Within PBEsol on HSE06 geometries, the point defect Au_In in bixbyite indium oxide (Ia-3, #206) (charge +1, spin 1/2, on the In site with 6 O at a mean 2.18 Å, about Ci symmetry, nucleus: Au with 6 O at 2.03 to 2.27 Å, part of the defect and with the most spin) (remark: transition-metal guests' couplings missed their lab check; this charge is never the stable one; the orbital term is left out, and may be large) is found to have a ¹⁹⁷Au Fermi contact term a_iso of -1.32 MHz and a dipolar part T of the ¹⁹⁷Au hyperfine coupling (A∥ = a_iso + 2T) of 15.6 MHz.